Calculated properties

Within PBEsol, Si: the Si(001) surface with 1 N, 1 O and 1 Si added, structure 770a1a is found to have an energy from the start of 0.60 eV.
HfO2: monoclinic HfO2 with 2 N and 1 O added, structure e3bb1f was studied in PBEsol, where its energy from the start equals 0.84 eV.
SiC: 4H-SiC with 1 N added, and 1 C and 1 Si removed, in charge state −1, structure 9a9a6d was studied in PBEsol, where its energy from the start equals -0.36 eV.
Al2O3: α-Al2O3 with 1 Hf and 1 Mg added, and 3 Al removed, in charge state −1, structure 934268 was studied in PBEsol, where its energy from the start equals -0.23 eV.
Within PBEsol, GaN: GaN with 1 C, 1 Mg and 1 H added, and 1 Ga and 1 N removed, in charge state −1, structure 1d1ef4 is found to have an energy from the start of -1.64 eV.